First-principles data

ordered In₀.₂₅Ga₀.₅Al₀.₂₅Sb(11-20) in R3m (6.6 Å film) was studied in PBE, where its ionization potential equals 4.65 eV. A free-standing 2D crystal of As₂Se₃ in C2/m (2 layers) was studied in LDA, where its electron affinity χ equals 4.73 eV.